Calculated properties

* reconstructed, unterminated monoclinic HfO₂ (001), recoil ejection of O from the surface, O atom 2.13 Å below the topmost atom, with 4 O-Hf bonds to the surface, recoil along the outward surface normal, 1.06 nm² cell, 0 K: DFT (r2SCAN) mean d_O-Hf to the surface prior to the kick 2.24 angstrom, pre-recoil Bader charge QB of the O that receives the kick -1.36 e, pre-recoil average Bader net charge of the hafnium atoms bonded to it 2.58 e